Simulation summary

According to r2SCAN, a (001)-oriented Mg2Cr8Ir4Pd9Ag surface [Pm] has a r2SCAN molecular adsorption energy of CO2 of -0.77 eV.
According to r2SCAN, a (20-1)-oriented Fe3Sn4 surface [C2/m] has a r2SCAN molecular adsorption energy of CO2 of -0.08 eV.
According to r2SCAN, the (111) surface of SrSnBi2 [P4/mmm] has a r2SCAN molecular adsorption energy of CO2 of -0.32 eV.
According to r2SCAN, a (010)-oriented Ir2W3O12 surface [Cmm2] has a r2SCAN molecular adsorption energy of CO2 of -0.83 eV.
At the r2SCAN level, the (11-21) surface of Pd6SnSi2 [P-6] shows a r2SCAN molecular adsorption energy of CO2 of -0.12 eV.
At the r2SCAN level, the (100) surface of Ir3In6Te [Fmm2] shows a r2SCAN molecular adsorption energy of CO2 of -0.34 eV.
According to r2SCAN, the (001) surface of YBi12Cu6O14Se6 [P4mm] has a r2SCAN molecular adsorption energy of CO2 of -0.11 eV.
According to r2SCAN, a (100)-oriented Ni3PtN surface [Pm-3m] has a r2SCAN molecular adsorption energy of CO2 of -0.97 eV.
According to r2SCAN, the (112) surface of LiPd4GeSi [P4/mmm] has a r2SCAN molecular adsorption energy of CO2 of -0.32 eV.
According to r2SCAN, a (112)-oriented ordered Ni3Ge0.5Si0.5 surface [P4/mmm] has a r2SCAN molecular adsorption energy of CO2 of -0.15 eV.
According to r2SCAN, a (111)-oriented MgCrPt2 surface [P4/mmm] has a r2SCAN molecular adsorption energy of CO2 of -0.89 eV.
According to r2SCAN, a (010)-oriented NaNi17CuIn36Sn5 surface [P1] has a r2SCAN molecular adsorption energy of CO2 of -0.54 eV.
At the r2SCAN level, a (112)-oriented Pt2ZnAl surface [I4/mmm] shows a r2SCAN molecular adsorption energy of CO2 of -0.31 eV.
At the r2SCAN level, a (10-1)-oriented HgIn4Te3 surface [P2/c] shows a r2SCAN molecular adsorption energy of CO2 of -0.13 eV.
According to r2SCAN, a (0001)-oriented InTaSe2 surface [P-6m2] has a r2SCAN molecular adsorption energy of CO2 of -0.06 eV.